DFT results

r2SCAN+D3(BJ) predicts that HfPtSSe3 in P3m1 (+3% biaxial strain in the (0001) plane) (remark: without LO-TO splitting) has a maximum zone-center phonon frequency (no LO-TO splitting) of 288 cm-1.

optB88-vdW predicts that Cs2K2BeSb2 in R-3m has a theoretical band gap of 0.8 eV.

BLYP gives MgIn2Te4 in P-42m a C13 of 13.89 GPa, a C33 of 28.71 GPa, a C44 of 14.83 GPa, an isotropic Poisson ratio (VRH) of 0.254, a longitudinal sound speed in the polycrystalline material of 2.812 km/s and a vt (polycrystal) of 1.616 km/s.

DFT-PBEsol gives cubic Ta6NiPt in Pm-3 a cell volume per atom of 16 A^3/atom.

SevenNet-l3i5 (machine-learned potential) predicts that tetragonal PtPd2NiGe2 in P-4m2 has a bulk modulus B0 of 151 GPa.

SCAN gives cubic RhCuAl6 in Fm-3m (remark: doubtful) a near-Fermi-level density of states (DOS, window half-width ≈ 0.2 eV) of 0.369 states/eV per atom.

DFT-PBEsol gives Zr5Nb in C2/m (remark: without LO-TO splitting) a maximum zone-center phonon frequency (no LO-TO splitting) of 175 cm-1.

r2SCAN+D3(BJ) predicts that Rb2Na3LiH6 in C2 has an effective mass of electrons of 0.66 mₑ.